| formula | case | theory | remark | thermochemical threshold energy at 0 K [eV] |
|---|---|---|---|---|
| the gas-phase ion-pair formation e⁻ + Cu(NMe2)2 → Cu(NMe2)⁻ + NMe2⁺ (rearranged) + e⁻ | - | B2GP-PLYP-D3(BJ)//ωB97X-D3(BJ) | not checked against measurements | 6.81 |
| gas-phase dissociative ionization e⁻ + Si(NH2)(NMe2) → Si(NH2) + NMe2⁺ (rearranged) + 2 e⁻ | - | ωB97M-V//ωB97X-D3(BJ) | not checked against measurements | 9.54 |
| gas-phase dissociative ionization e⁻ + BMe2(hfac) → BMe2⁺ + hfac + 2 e⁻ | hfac: hexafluoroacetylacetonato | ωB97M-V//ωB97X-D3(BJ) | not checked against measurements | 11.54 |
| the gas-phase dissociative ionization e⁻ + PtMe3(NH2) → PtMe3 + NH2⁺ + 2 e⁻ | - | B2GP-PLYP-D3(BJ)//ωB97X-D3(BJ) | not checked against measurements | 13.72 |
| gas-phase dissociative electron attachment e⁻ + PdF(hfac) → Pd(hfac)⁻ + F | hfac: hexafluoroacetylacetonato | B2GP-PLYP-D3(BJ)//ωB97X-D3(BJ) | not checked against measurements | 1.14 |
| gas-phase dissociative ionization e⁻ + Y(NH2)(NMe2)2 → Y(NMe2)2⁺ + NH2 + 2 e⁻ | - | PBE0-D3(BJ)//ωB97X-D3(BJ) | not checked against measurements | 9.16 |
| gas-phase dissociative electron attachment e⁻ + AsH(OiPr)2 → AsH(OiPr) + OiPr⁻ | - | PBE0-D3(BJ)//ωB97X-D3(BJ) | not checked against measurements | 1.37 |
| gas-phase ion-pair formation e⁻ + HfH(NMe2)2 → HfH(NMe2)⁻ + NMe2⁺ (rearranged) + e⁻ | - | B2GP-PLYP-D3(BJ)//ωB97X-D3(BJ) | not checked against measurements; spin-contaminated | 9.74 |
| gas-phase dissociative ionization e⁻ + InBr3(NCMe) → InBr2(NCMe) + Br⁺ + 2 e⁻ | NCMe: acetonitrile | CCSD(T)//ωB97X-D3(BJ) | not checked against measurements | 15.11 |
| gas-phase dissociative ionization e⁻ + VHEt3 → VHEt2⁺ (rearranged) + C2H5 + 2 e⁻ | - | CCSD(T)//ωB97X-D3(BJ) | not checked against measurements; some of this molecule's thresholds have a large triples correction; a ground state's spin is unsure | 8.68 |
| the gas-phase ion-pair formation e⁻ + SiMe3(OtBu) → SiMe3⁺ + OtBu⁻ + e⁻ | - | CCSD(T)//ωB97X-D3(BJ) | not checked against measurements | 9.52 |
| electron attachment to an isolated TeH(NiPr2) molecule with dissociation into neutral TeH and the NiPr2⁻ anion | - | r²SCAN-D4//ωB97X-D3(BJ) | not checked against measurements | 0.72 |
| gas-phase dissociative ionization e⁻ + ScCl3(NMe3) → ScCl2(NMe3)⁺ + Cl + 2 e⁻ | - | ωB97M-V//ωB97X-D3(BJ) | not checked against measurements | 11.28 |
| gas-phase dissociative ionization e⁻ + BMe2(dmae) → BMe2 + dmae⁺ (rearranged) + 2 e⁻ | dmae: 2-dimethylaminoethoxo | CCSD(T)//ωB97X-D3(BJ) | not checked against measurements | 10.70 |
| gas-phase dissociative ionization e⁻ + Ga(SMe)3 → Ga(SMe)2 + SMe⁺ (rearranged) + 2 e⁻ | - | r²SCAN-D4//ωB97X-D3(BJ) | not checked against measurements | 11.21 |
| gas-phase ion-pair formation e⁻ + VH(vinyl)3 → VH(vinyl)2⁺ (rearranged) + C2H3⁻ + e⁻ | - | CCSD(T)//ωB97X-D3(BJ) | not checked against measurements; some of this molecule's thresholds have a large triples correction | 7.70 |